Compound; Functional; Remark; Nearest-neighbour distance to W at the saddle point for the most facile hop [Å]; Adatom height at the transition state of the easiest hop, relative to the clean surface's outermost atom [Å]; QTAIM (Bader) charge at the saddle point of the lowest-barrier hop [e]; abs(ms) of the adatom from Hirshfeld partitioning, saddle point of the lowest-barrier hop [μB]
single adsorbed W atom on W(110) surface-alloyed with Ru to 25% of the top layer; r2SCAN+rVV10; the added element's arrangement is assumed; 2.36; 1.84; -0.11; 0.00